DFT results

transition-state theory on optB88-vdW//r2SCAN+rVV10 (no better than guessing on published processes) run on bare Cu(111) versus amorphous SiO2 with 4.1 OH per nm², initial uptake of tetrakis(dimethylamido)zirconium after the inhibitor acetic acid (100 Pa; a layer with a one-molecule gap in each cell wherever it stays), precursor at 10 Pa (remark: r2SCAN+rVV10 missed its lab check on sticking probabilities; first steps on ideal surfaces, not a film's selectivity; one patch of a glass that a learned potential made; the slab has a lower form; this approach missed its lab check on selectivity; uptake on Cu(111) is rough; uptake on SiO2 is rough) finished: log10 of the uptake selectivity for Cu(111) over SiO₂ (ratio of rates) at 150 °C = -1.4